* Cr2SeCl2 [P6_3/mmc, hexagonal]: r²SCAN+rVV10 density 4.09 g/cm³, energy above competing phases 31 meV/atom, cohesive energy 3.69 eV/atom, states at Fermi level 0.32 per eV per atom
* RbAg2PO4 [I-42m, tetragonal]: DD-r²SCANH with spin-orbit coupling computed band gap 4.13 eV